{"compound": "adsorbate-free Ru (0001) facet", "system": "surface Ru atom (bonded to 9 Ru, and to 2 C of the adsorbate; 0.1 Å above the adsorbate-free surface's top heavy atom) beside intact adsorbed imidazole, coverage = 0.99/nm2", "method": "PBEsol ΔSCF on r2SCAN+rVV10 geometries", "remark": "its lab check passed, but had no case like this", "binding energy of the Ru 3d5/2 photoemission line (zero at the Fermi level, calibrated using one measured line) [eV]": 279.70, "ΔBE(Ru 3d5/2) vs. the substrate peak [eV]": -0.29}
{"compound": "RuAl(110) (clean surface)", "system": "surface Ru atom (bonded to 6 Al and 4 Ru, and to W and Cl of the adsorbate; 0.2 Å above the adsorbate-free surface's top heavy atom; one of 2 alike) beside reacted WCl5 (split into Cl3W (on Al and Ru) and 2 × Cl (on Al and Ru)), coverage = 1.00/nm2", "method": "r2SCAN ΔSCF on r2SCAN+rVV10 geometries", "remark": "its lab check passed, but had no case like this; its calibration, in a metal, may not carry over; other products may be lower", "binding energy of the Ru 3d5/2 photoemission line (zero at the Fermi level, calibrated using one measured line) [eV]": 279.48}